Within r²SCAN+rVV10, K4ZrS4 (P-1) is found to have a CBM effective mass of 1.10 m0. Within r²SCAN+U, lanthanum nickel platinum oxide (La2NiPtO6) (No. 12) is found to have a volume per atom of 12.4 A^3/atom. BaSi6N8 (No. 44) was studied in r2SCAN meta-GGA, where its stiffness coefficient c11 equals 299 GPa, its stiffness coefficient c12 equals 95.8 GPa, its stiffness coefficient c13 equals 86.6 GPa, its stiffness coefficient c22 equals 347 GPa, its stiffness coefficient c23 equals 71.1 GPa and its stiffness coefficient c33 equals 392 GPa. Cs3AlGe2O7 (No. 15) was studied in r2SCAN meta-GGA, where its band-gap shift per unit pressure equals 105 meV/GPa, its calculated hydrostatic deformation potential of the gap (dE_g/dlnV) equals -3.42 eV, its calculated volume deformation potential of the minimum direct band gap equals -3.54 eV and its bulk modulus B equals 32.6 GPa.